Computed values

r2SCAN run on Cd₅PbS₆ [R3], in the PbCd₅Se₆ lattice (remark: without LO-TO splitting) finished: highest optical phonon frequency at Γ = 255 cm⁻¹
r2SCAN run on ilmenite-type O₃TiZn, +2.25% uniaxial strain parallel to [0001] (remark: without LO-TO splitting) finished: highest optical phonon frequency at Γ = 702 cm⁻¹
PBEsol run on Na2TiCrSe4 [P2/m] (remark: without LO-TO splitting) finished: highest optical phonon frequency at Γ = 279 cm⁻¹
PBEsol run on Sc3Au2Sn3 [P-62m] (remark: without LO-TO splitting) finished: highest optical phonon frequency at Γ = 228 cm⁻¹
r2SCAN run on BrHILi [Pm] (remark: without LO-TO splitting) finished: highest optical phonon frequency at Γ = 2190 cm⁻¹
SOGGA run on PtPb2 [Fm-3m] (remark: without LO-TO splitting) finished: highest optical phonon frequency at Γ = 107 cm⁻¹
r2SCAN run on Pt9MgAl2 [P-3m1], on the lattice of Pt9Al2Ga (remark: without LO-TO splitting) finished: highest optical phonon frequency at Γ = 287 cm⁻¹
BLYP run on ordered LiMg₀.₅Zn₀.₅Sb [P4̄m2] (remark: without LO-TO splitting) finished: highest optical phonon frequency at Γ = 328 cm⁻¹